- amorphous Si3N4 with 4.3 NH2 and 4.3 NH per nm², etch step (*N)2(*NH)Si(NH2) + HCl(g) → (*N)2SiCl(NH2)···*NH2 (HCl adding across the Si-N back bond (to *NH)), at the Si that starts bonded to N at 1.71, N at 1.71, N at 1.81 and N at 1.85 Å, 1.16 nm² cell: r²SCAN+rVV10 (remark: one patch of a glass that a learned potential made; one site of one small amorphous model; the surface is metastable, as it has a lower form) highest occupied level of the slab (before the step, relative to vacuum) -4.52 eV, lowest unoccupied level of the slab (before the step, relative to vacuum) -0.78 eV
- Ge(100)-(2×1), with one Br on each dimer atom, etch step (*Ge)2GeBr2 + H2O(g) → (*Ge)GeBr2(OH) + *GeH (H2O breaking the Ge-Ge back bond; once the site has reacted with 1 Br2), 1.28 nm² cell: r²SCAN+rVV10 (remark: includes the strain of a crowded layer; its k-points omit Γ, so the gap may be too wide; one ligand starts as a bridge to another atom) highest occupied level of the slab (before the step, relative to vacuum) -5.96 eV, lowest unoccupied level of the slab (before the step, relative to vacuum) -4.90 eV
- α-cristobalite SiO₂(101) surface with 4.9 single silanol groups/nm², reaction Si-O-H* + Ti(OMe)4 → Si-O-Ti(OMe)3* + MeOH (next cycle's ligand exchange; following O-H* + SiCl4 → O-SiCl3* + HCl and then O-SiCl3* + H2O → O-SiCl2(OH)* + HCl and then O-SiCl2(OH)* + H2O → O-SiCl(OH)2* + HCl and then O-SiCl(OH)2* + H2O → O-Si(OH)3* + HCl; the grafted Si is bonded to one O of the surface), slab area 1.63 nm² per cell: r²SCAN+rVV10 highest occupied level of the slab (before the step, relative to vacuum) -7.95 eV, lowest unoccupied level of the slab (before the step, relative to vacuum) -1.39 eV, change in the cell's outward dipole (at the transition state, from the surface before the step) -0.07 e Å
- (100) surface of Si₀.₅Ge₀.₅ in the 2×1 reconstruction with one H at each end of every dimer, etch step (*Ge)2(*SiH)Ge• + IF5(g) → (*Ge)2(*SiH)GeF + IF4(g) (the dangling bond taking F from IF5), supercell cross-section 1.22 nm²: r²SCAN+rVV10 (remark: its k-points omit Γ, so the gap may be too wide; one random arrangement of the alloy) highest occupied level of the slab (before the step, relative to vacuum) -4.99 eV, lowest unoccupied level of the slab (before the step, relative to vacuum) -4.10 eV